* niobium disilicide (NbSi2) [C222, No. 21]: r2SCAN calculated density 5.66 g/cm^3, decomposition energy ΔE_d (compound minus competing phases) 34 meV/atom, cohesive energy (E_coh) 5.76 eV atom⁻¹, D(E_F) 0.33 per eV per atom; vs measured: NbSi2 (CrSi2 type, P6222): density 5.65 g/cm³ (from lattice parameters)
* Rh1 Te1 Zn1 [P-3m1, No. 164]: r2SCAN+D4 calculated density 8.63 g/cm^3, decomposition energy ΔE_d (compound minus competing phases) 169 meV/atom, D(E_F) 0.40 per eV per atom
* KLa4Zn2GeAsO5 [P21/m]: r2SCAN calculated density 5.76 g/cm^3, decomposition energy ΔE_d (compound minus competing phases) 24 meV/atom, cohesive energy (E_coh) 5.32 eV atom⁻¹
* Ca2 Co1 N2 Ni1 [P42/mnm, No. 136]: r2SCAN calculated density 4.25 g/cm^3, decomposition energy ΔE_d (compound minus competing phases) 9 meV/atom, cohesive energy (E_coh) 4.58 eV atom⁻¹, D(E_F) 0.23 per eV per atom
* As1 Be4 Li4 Sb3 [I-42m, No. 121]: r2SCAN calculated density 4.33 g/cm^3, decomposition energy ΔE_d (compound minus competing phases) 35 meV/atom, cohesive energy (E_coh) 3.04 eV atom⁻¹
* N6 Re1 Zr3 [Cmc21, No. 36]: r2SCAN calculated density 7.27 g/cm^3, decomposition energy ΔE_d (compound minus competing phases) 48 meV/atom, cohesive energy (E_coh) 6.57 eV atom⁻¹, D(E_F) 0.38 per eV per atom
* C5 In2 Zr6 [R-3m, No. 166]: r2SCAN calculated density 6.83 g/cm^3, decomposition energy ΔE_d (compound minus competing phases) 30 meV/atom, cohesive energy (E_coh) 6.78 eV atom⁻¹, D(E_F) 0.33 per eV per atom
* V10Si3O16 [R-3m]: r2SCAN calculated density 4.85 g/cm^3, decomposition energy ΔE_d (compound minus competing phases) 41 meV/atom, cohesive energy (E_coh) 6.14 eV atom⁻¹
* B1 Cu1 Hg2 S4 [I-4, No. 82]: r2SCAN calculated density 6.53 g/cm^3, decomposition energy ΔE_d (compound minus competing phases) 35 meV/atom, cohesive energy (E_coh) 3.15 eV atom⁻¹
* Ni5BeGe3 [P63/mcm]: r2SCAN calculated density 8.48 g/cm^3, decomposition energy ΔE_d (compound minus competing phases) 114 meV/atom, cohesive energy (E_coh) 4.50 eV atom⁻¹, D(E_F) 0.32 per eV per atom
* Sr1 Te2 Zn1 [Pnma, No. 62]: r2SCAN+rVV10 calculated density 5.35 g/cm^3, decomposition energy ΔE_d (compound minus competing phases) 111 meV/atom, cohesive energy (E_coh) 3.33 eV atom⁻¹
* Ca1 Li2 Mo6 Se8 [P1, No. 1]: r2SCAN calculated density 5.94 g/cm^3, decomposition energy ΔE_d (compound minus competing phases) 11 meV/atom, cohesive energy (E_coh) 4.42 eV atom⁻¹
* ordered Ga0.5Al1.5O3 [Pc, No. 7]: r2SCAN calculated density 4.67 g/cm^3, decomposition energy ΔE_d (compound minus competing phases) 12 meV/atom, cohesive energy (E_coh) 6.06 eV atom⁻¹
* Cu1 In1 S3 U1 [Cmcm, No. 63]: r2SCAN calculated density 5.97 g/cm^3, decomposition energy ΔE_d (compound minus competing phases) 50 meV/atom, cohesive energy (E_coh) 4.55 eV atom⁻¹
* Fe1 Pd3 [P4/mmm, No. 123]: r2SCAN calculated density 10.86 g/cm^3, decomposition energy ΔE_d (compound minus competing phases) 22 meV/atom, cohesive energy (E_coh) 4.38 eV atom⁻¹, D(E_F) 0.62 per eV per atom
* Bi2 C4 Cs1 Se1 [P2/m, No. 10]: r2SCAN calculated density 5.77 g/cm^3, decomposition energy ΔE_d (compound minus competing phases) 57 meV/atom, cohesive energy (E_coh) 5.06 eV atom⁻¹, D(E_F) 0.10 per eV per atom